Compound, Case, Theory, Remark, "Adsorption-induced change in cell dipole moment, positive with the positive end outward [e Å]", ΔE_ZPE of adsorption [eV], "Harmonic-limit adsorption entropy at 250 °C, 1 bar [J/(mol K)]"
"Cl-terminated Si(100)-(2×1), one Cl per surface dimer atom", "SiHCl3 adsorbed, 1.18 nm² cell", r²SCAN+rVV10, -, 0.12, 0.01, -148
amorphous SiO2 with 4.1 OH/nm², "dicobalt hexacarbonyl tert-butylacetylene adsorbed, 1.45 nm² cell", r²SCAN+rVV10, one patch of a glass that a learned potential made; the slab has a lower form, -0.13, 0.03, -223